{"formula": "Ni₂Al₃", "sg": "P-3m1, trigonal", "case": "D513, tensile strain along [0001], remaining stresses relaxed", "xc": "RPBE", "true tensile stress (at 1% tensile strain) [GPa]": 2.39, "true tensile stress (at 2.5% tensile strain) [GPa]": 5.65, "true tensile stress (at 5% tensile strain) [GPa]": 10.0, "true tensile stress (at 7.5% tensile strain) [GPa]": 13.3, "true tensile stress (at 10% tensile strain) [GPa]": 15.8, "true tensile stress (at 12.5% tensile strain) [GPa]": 17.7}
{"formula": "the aqueous cleavage of the Si-N bond of SiF3-NHSiH3 (a cluster model of silicon nitride) by HF2⁻", "case": "4 further explicit waters, etchant at 1 mol/L, associative path", "xc": "PBE0-D3(BJ)/SMD//B3LYP-D4", "remark": "this method missed its lab check; the change with temperature is unreliable; ωB97M-V's Si-N barriers are far below those from measured etch rates", "log10 of the Eyring rate per bond in s⁻¹ (80 °C, 1 mol/L of etchant)": 7.3}
{"formula": "gaseous SiClBrI", "case": "name: bromochloroiodosilyl radical", "xc": "G0W0@ωB97X-D3(BJ)//ωB97X-D3(BJ)", "remark": "not checked against measurements", "binding energy of occupied level 13 (counted from the highest, with levels of like energy grouped) [eV]": 16.7, "binding energy of occupied level 14 (counted from the highest, with levels of like energy grouped) [eV]": 17.2, "binding energy of occupied level 15 (counted from the highest, with levels of like energy grouped) [eV]": 21.8, "binding energy of occupied level 16 (counted from the highest, with levels of like energy grouped) [eV]": 24.7, "binding energy of occupied level 17 (counted from the highest, with levels of like energy grouped) [eV]": 26.0}
{"formula": "amorphous ternary oxide containing indium and zinc in a mole ratio of 5 to 1", "case": "O atom (neighbours In at 2.15 Å (which has 6 O), In at 2.16 Å (5 O), In at 2.18 Å (6 O), In at 2.31 Å (5 O); 2.44 Å from the defect) at an O vacancy holding one H (charge +1; as H on metal; the missing O was bonded to 4 In; nearest metals In at 2.1 Å, In at 2.2 Å, In at 2.2 Å, In at 2.4 Å and In at 3.8 Å)", "xc": "HSE06 on r²SCAN geometries", "remark": "such values missed their lab check; a learned potential made the glass; includes a lasting rearrangement of the glass", "quadrupole coupling C_Q of ¹⁷O [MHz]": 2.42, "field-gradient asymmetry η": 0.30}
{"formula": "cubic boron monoarsenide", "sg": "F-43m, cubic", "case": "interstitial Au atom (Auᵢ)", "xc": "DD-RSH-CAM", "remark": "a lower state may be missing; not converged with the cell's size; spin-orbit coupling matters here, and is left out; less sure for a partly filled d or f shell; a charge may not be stable; this method missed its lab check", "transition level above valence band (0/-1) [eV]": 1.43, "transition level below conduction band (0/-1) [eV]": 0.36}
{"formula": "monoclinic zirconium(IV) oxide", "case": "Os on the Zr site (Os(Zr)), charge 0, spin 1, about C1 symmetry, nucleus: Zr with 7 O at 2.04 to 2.31 Å, 3.41 Å from the atom with the most spin", "xc": "r²SCAN on HSE06 geometries", "remark": "hardly checked against measurements for such a metal; the isotropic part lacks core polarization; in a test radical the isotropic part was over 25% off the all-electron value", "axial ⁹¹Zr hyperfine coupling b (A∥ = a + 2b) [MHz]": -0.55}
{"formula": "gaseous HCN", "case": "name: hydrogen cyanide", "xc": "G0W0@ωB97X-D3(BJ)//ωB97X-D3(BJ)", "binding energy of occupied level 1 (counted from the highest, with levels of like energy grouped) [eV]": 13.7, "binding energy of occupied level 2 (counted from the highest, with levels of like energy grouped) [eV]": 14.2}
{"formula": "bare AlN(10-10)", "case": "ordered monolayer of the carboxylic acid C9H18O2 (R-COOH → RCOO* + H*, R = octyl, H* on a surface anion)", "xc": "rev-vdW-DF2", "remark": "this kind of calculation missed its lab check", "packing density with the lowest energy per molecule (out of 2.59, 3.24 and 4.32) [molecules/nm²]": 3.24}
{"formula": "fluorinated monoclinic HfO2(-111), with 18.3 F per nm²", "case": "one impact of a neutral 50 eV Ar atom, incident along the normal, aimed at a point 0.1 Å from the highest atom, which is F, on a line that passes 0.08 Å from F 1.8 Å above the top and 0.69 Å from Hf at the top, slab at 0 K, depths below the host's highest atom, negative above it", "xc": "r²SCAN molecular dynamics", "remark": "one trajectory, not a mean", "distance from the projectile to its nearest atom (at 63.2 fs) [Å]": 2.72, "distance from the projectile to its nearest atom (at 104.9 fs) [Å]": 2.93, "distance from the projectile to its nearest atom (at 145.1 fs) [Å]": 3.23, "distance from the projectile to its nearest atom (at 187.1 fs) [Å]": 3.54}
{"formula": "unpassivated clean GaAs(110) surface", "case": "reaction InCl(g) → InCl* (adsorption of a growth species), 1.35 nm² surface cell", "xc": "HSE06-D3(BJ)//r²SCAN+rVV10", "remark": "not checked against measurements", "adsorption energy (negative if bound) [eV]": -1.73}
{"formula": "Si", "sg": "Fd-3m", "case": "Cr on Si's site at the 90° Shockley partial, Burgers vector 1/6⟨112⟩, line along ⟨110⟩, glide plane (111), core structure: glide set, with the double-period reconstruction, one defect per 15.4 Å of line", "xc": "r2SCAN", "distance from Cr to its nearest atom (at the core, charge -1) [Å]": 2.29, "Löwdin charge of Cr (at the core, charge -1) [e]": 0.69, "Hirshfeld moment of Cr (at the core, charge -1) [μB]": 2.92, "distance of its best site from the core's centre (charge -1) [Å]": 0.1, "excess Voronoi volume of its best site in the clean core (charge -1) [%]": 2.3}
{"formula": "rutile GeO2", "sg": "P42/mnm", "case": "Fe migration by the interstitial mechanism, path: the lowest for long-range travel along one line, charge +2", "xc": "r2SCAN", "remark": "a change of spin could lower the barrier; not checked against measurements", "migration barrier [eV]": 0.66, "migration volume (positive if pressure raises the barrier) [Å³]": 3.0}
{"formula": "the reaction RuH(PF3)2* → RuH(PF3)* + PF3* on Ru/Si-terminated CsCl-type RuSi(110) precovered with 12.3 Si per nm²", "case": "0.97 nm² cell", "xc": "rev-vdW-DF2", "remark": "this method missed its lab check on clean surfaces' barriers; the surface itself rearranges", "activation barrier from the adsorbed reactant [eV]": 1.07, "reverse activation barrier from the separately adsorbed products [eV]": 0.73, "energy of the transition state less that on the clean surface, both relative to the gas [eV]": -0.38}
{"formula": "the reaction Ir(CH2CHCHCH2)* → Ir* + CH2CHCHCH2* on Ir(100)", "xc": "rev-vdW-DF2", "Ir-C distance in the transition state (breaking bond) [Å]": 2.25, "magnitude of the transition state's imaginary frequency (rigid slab) [cm-1]": 123, "net Bader charge on the adsorbate in the transition state [e]": -0.24, "zero-point correction to the forward barrier [eV]": -0.08}
{"formula": "α-cristobalite SiO₂(101) surface with 2.4 OSi(CH3)3 and 2.4 OH groups per nm²", "case": "C atom (in a molecule with no bond to the surface; bonded to H, C and N; one of 2 alike) of intact adsorbed 1,3-dimethylimidazol-2-ylidene, coverage = 0.61/nm2", "xc": "r²SCAN ΔSCF on r²SCAN+rVV10 geometries", "remark": "its lab check passed, but had no case like this; one of several forms of this termination", "core-level C 1s binding energy (from the vacuum level of the adsorbate-free surface, calibrated to one measured line) [eV]": 290.98}
{"formula": "tantalum diboride", "sg": "P6/mmm, hexagonal", "case": "vacancy-mediated migration of Rh, substitutional on the Ta site, paired with V_Ta", "xc": "RPBE on r²SCAN geometries", "remark": "not checked against measurements", "solute-vacancy binding energy (positive if they attract) [eV]": -0.05}
{"formula": "reaction Zr(MeCp)2(CH3)* → Zr(MeCp)(CH3)* + (MeCp)* on Si-terminated ZrSi2(021) (axes c < a < b)", "xc": "rev-vdW-DF2", "remark": "DFT didn't follow the whole path; further bonds break past the saddle", "Zr-C distance in the transition state (breaking bond) [Å]": 3.70, "magnitude of the transition state's imaginary frequency (rigid slab) [cm-1]": 38, "net Bader charge on the adsorbate in the transition state [e]": -0.33, "zero-point correction to the forward barrier [eV]": -0.09}
{"formula": "aqueous oxidation of the Si-Sb bond of SiF3-SbH2 (a cluster model of antimony-doped silicon) by HO2⁻", "case": "3 additional explicit water molecules, 1 M etchant, stepwise oxidation", "xc": "ωB97M-V/SMD//B3LYP-D4", "remark": "this method missed its lab check; no saddle was found, so a constrained structure stands in for it", "electronic energy of the first transition state relative to the separated reactants (Si-O forms) [kJ/mol]": -25.0}
{"formula": "bixbyite yttrium sesquioxide", "case": "Zn on the Y site (Zn(Y)), charge +1, spin 1, on the Y site with 6 O at a mean 2.28 Å, about C2 symmetry, nucleus: O with 1 Zn at 2.00 Å and 3 Y at 2.29 to 2.33 Å, 3.02 Å from the atom with the most spin, mean of 2 alike", "xc": "HSE06", "remark": "a lower, rearranged state exists", "net p spin on the atom (in its PAW sphere) [electrons]": 0.025}
{"formula": "O vacancy near the interface of SiO₂ on Si-strained Si₀.₅Ge₀.₅(001)", "case": "0.9 Å into the Si0.5Ge0.5 from interface 1, total charge 0, reaction: Si-Si + H2O → Si-OH + H-Si", "xc": "RPBE + transition-state theory with a kT/h prefactor", "remark": "one path at one site in one model; the bonds that change differ from those named; the reactants have a lower arrangement; not checked against measurements", "log10 of the zero-point-corrected forward rate per second (at 125 °C)": 8.0, "log10 of the zero-point-corrected forward rate per second (at 400 °C)": 10.3}
{"formula": "solution-phase equilibrium [Sc(C₆H₄O₂)(H₂O)₄]⁺ ⇄ [Sc(C₆H₄O₂)(OH)(H₂O)₃] + H⁺ (solvent: water)", "case": "ligand, in any protonation state: catecholate", "xc": "PBE0-D3(BJ)/SMD//B3LYP-D4 with 12 explicit outer waters", "remark": "the same calculation in ωB97M-V/SMD missed its lab check; the method's mean absolute error on like measurements is 2.2 log units", "pKa at 25 °C": 6.3}
{"formula": "O vacancy near the HfO₂/Ga-terminated GaAs(001) interface", "case": "5.7 Å into the amorphous HfO2 from interface 2, the lower cation-terminated (001) face of GaAs against HfO2, at a site bonded to 3 Hf", "xc": "TASK", "remark": "one site in one model; one charge is only metastable; not converged with the cell's size; the same calculation in HSE06 missed its lab check", "transition level above valence band of GaAs (+1/0) [eV]": 3.16}
{"formula": "bare Cu(110)", "case": "surface Cu atom (bonded to 7 Cu, and to N of the adsorbate; 0.1 Å above the adsorbate-free surface's top heavy atom; one of 2 alike) beside the adsorbed product of the step SiMe3(NMe2) → SiMe3* + NMe2*, coverage 0.93 per nm²", "xc": "r²SCAN+rVV10", "remark": "the product may have lower forms", "shortest bond length Cu-Cu [Å]": 2.49, "longest bond length Cu-Cu [Å]": 2.59, "bond length Cu-N (to the adsorbate) [Å]": 1.98}
{"formula": "amorphous In-Ga oxide (In:Ga = 1:2)", "case": "In atom (bonded to 5 O; 2.86 Å from the defect) at interstitial H (charge +1; as a hydroxyl; nearest metals Ga at 2.2 Å, Ga at 2.4 Å, Ga at 2.5 Å, In at 2.9 Å and Ga at 3.3 Å)", "xc": "LAK on r²SCAN geometries", "remark": "such values missed their lab check, which had only other elements; a learned potential made the glass", "quadrupole coupling C_Q of ¹¹⁵In [MHz]": 131}
{"formula": "loss of CH₃ from adsorbed Al(CH₃)₃, giving Al(CH₃)₂* and CH₃*, on Al-terminated RuAl(100) already carrying 1.9 PF₃ per nm²", "case": "surface cell area 1.07 nm²", "xc": "harmonic transition-state theory on r²SCAN+rVV10//rev-vdW-DF2", "remark": "the same calculation in rev-vdW-DF2 missed its lab check on clean surfaces' barriers; an adsorbed state may be short-lived", "log10 of the forward rate constant in s⁻¹ (200 °C)": 4.3, "log10 of the forward rate constant in s⁻¹ (300 °C)": 5.9, "log10 of the forward rate constant in s⁻¹ (400 °C)": 7.0}
{"formula": "α-Al2O3", "sg": "R-3c", "case": "Hf on Al's site next to Hf on Al's site, charge 0, spin 1, about Ci symmetry, nucleus: O with 3 Al at 1.83 to 1.98 Å and 1 Hf at 2.08 Å, 2.08 Å from the atom with the most spin, mean of 2 alike", "xc": "r²SCAN on HSE06 geometries", "remark": "the ground state is unsure; the sign means little, as η is near 1", "quadrupole coupling eQVzz/h of ¹⁷O [MHz]": -1.97}
{"formula": "the reaction MoH2Cp2* → MoH2(cyclo[CCHCHCHCH])(Cp)* + H* on Mo(110) precovered with 11.4 O per nm²", "case": "1.75 nm² cell", "xc": "rev-vdW-DF2", "remark": "this method missed its lab check on clean surfaces' barriers; the layer has a lower arrangement that the search missed; the barrier may be far too high, as the path may not begin at the reactant's lowest pose", "energy of the transition state relative to the gas-phase reactant [eV]": -1.34}
{"formula": "iron on the nitrogen site in freestanding monolayer h-BN", "xc": "rev-vdW-DF2", "most stable charge with Fermi level in mid gap [e]": 0.00}
{"formula": "amorphous Ga-Zn oxide (Ga:Zn = 2:1)", "case": "O atom (bonded to 2 Ga and 1 Zn; 2.62 Å from the defect) at interstitial H (charge -1; as H on metal; nearest metals Ga at 1.6 Å, Ga at 2.5 Å, Zn at 2.6 Å, Ga at 2.9 Å and Ga at 3.1 Å)", "xc": "r2SCAN", "remark": "not checked against measurements; a learned potential made the glass; usually not the lowest form at this charge; without the cell's charged background, about 0.2 eV higher per unit of positive charge; with the core hole its sign may differ", "initial-state O 1s binding-energy shift (relative to its element's mean in the defect-free film) [eV]": 0.17, "initial-state O 1s binding-energy shift (relative to the same atom without the defect) [eV]": -0.18}
{"formula": "bare W(110)", "case": "surface W atom (bonded to H and 10 W, and to C of the adsorbate; level with the adsorbate-free surface's top heavy atom) beside intact adsorbed butanal, coverage 0.88 per nm²", "xc": "r²SCAN on r²SCAN+rVV10 geometries", "Bader charge of W (ground state) [e]": 0.14, "Bader charge of W (with the core hole, counting its charge) [e]": -0.43}
{"formula": "gaseous Ti(NCO)(NMe2)3", "case": "name: tris(dimethylamido)(isocyanato)titanium", "xc": "ωB97X-D3(BJ)", "shortest Ti-N distance (center to ligand) [Å]": 1.867, "longest Ti-N distance (center to ligand) [Å]": 1.970, "smallest N-Ti-N angle [degrees]": 108, "largest N-Ti-N angle [degrees]": 111}
{"formula": "amorphous InGaZnO₄ quenched at 3 K/ps", "case": "O atom (bonded to 1 Ga and 2 Zn at 1.81 to 2.04 Å), non-defective cell, melt-quench realization 6", "xc": "r²SCAN with semicore states", "remark": "such values missed their lab check; a learned potential made the glass", "quadrupole coupling C_Q of ¹⁷O [MHz]": -5.80}